Computed values

LDA predicts that orthorhombic Pb$_{3}$CdSn$_{2}$Te$_{3}$Se$_{3}$ (Amm2) (remark: doubtful: it includes the strain energy of another functional's geometry) has an enthalpy of mixing ΔH$_{mix}$ from the Cmmm end members Pb$_{3}$CdSn$_{2}$Te$_{6}$ and Pb$_{3}$CdSn$_{2}$Se$_{6}$ of 23.78 meV per atom.